DFT results

r²SCAN+rVV10 predicts that the (001) surface of CaB2C6 (Cmmm) has a γ_surf of 1.04 J m⁻².